Computed values

CH3N(CH2)CH2CH2N(CH3)CH3 adsorbed on Al/Co-terminated CoAl(110) precovered with 4.4 AlCl per nm², 0.91 nm² cell by rev-vdW-DF2 => shortest bond from adsorbate C to surface Co 2.04 Å, shortest bond from adsorbate C to surface Al 2.48 Å, shortest bond from adsorbate H to surface Co 1.68 Å, shortest bond from adsorbate N to surface Al 2.11 Å, C-H bond length within the adsorbate 1.19 Å, longest C-N bond length within the adsorbate 1.51 Å